Computed values

## tetragonal BaWO₄, Mg_W, with 25% magnesium
AM05 results
net μ_spin per cell: 4 Bohr magnetons
maximum atom-resolved spin moment: 0.749 Bohr magnetons

## As₂O₃ in C2, #5, Ge_As, substitution level 1/12
r2SCAN+rVV10 results
net μ_spin per cell: 1 Bohr magnetons
maximum atom-resolved spin moment: 0.139 Bohr magnetons

## SiO2 in P1, Nb substituting for Si (site 2 of 4), 1 in 16
optB88-vdW results
net μ_spin per cell: 1 Bohr magnetons
maximum atom-resolved spin moment: 0.668 Bohr magnetons

## delafossite YCuO2 in R-3m, Si substituting for O, 3.12% Si
PBEsol results
net μ_spin per cell: 2 Bohr magnetons
maximum atom-resolved spin moment: 0.318 Bohr magnetons

## Na₃MoCl₆ in P-31c, #163, v_Na⁰ (site 2 of 2), 40-atom supercell
PBEsol results
net μ_spin per cell: 11 Bohr magnetons
maximum atom-resolved spin moment: 2.136 Bohr magnetons

## antifluorite Mg₂Ge, Au_Mg, substitution level 1/16
r2SCAN results
remark: doubtful: the moment doesn't fit the electron count, so bands are partly filled on this k-mesh
net μ_spin per cell: 0.777 Bohr magnetons
maximum atom-resolved spin moment: 0.073 Bohr magnetons

## HgZnSeTe in P-4m2, Au substituting for Zn (next to 4 Se), 1 in 8
r2SCAN+D3(BJ)-ATM results
remark: doubtful: the moment doesn't fit the electron count, so bands are partly filled on this k-mesh
net μ_spin per cell: 0.746 Bohr magnetons
maximum atom-resolved spin moment: 0.146 Bohr magnetons

## SrLaCoH₆ in F-43m, #216, Laᵢ⁰, 36-atom supercell
r2SCAN results
remark: doubtful
net μ_spin per cell: 11 Bohr magnetons